Sr4Cu3Ga in Pmm2; vdW-DF2; density of states N(E) averaged over approximately EF ± 0.4 eV 0.657 states/eV per atom